DFT results

GaAlSb2 (P-4m2), Pd on Al's site, an ordered alloy
functional: HSE06 hybrid DFT
r_min(Pd–Sb), charge state q = 0: 2.59 angstrom
off-centre displacement of the Pd atom at charge 0: 0.10 angstrom
r_min(Pd–Sb), charge state q = -1: 2.59 angstrom
off-centre displacement of the Pd atom at charge -1: 0.10 angstrom
r_min(Pd–Sb), charge state q = -2: 2.57 angstrom
off-centre displacement of the Pd atom at charge -2: 0.04 angstrom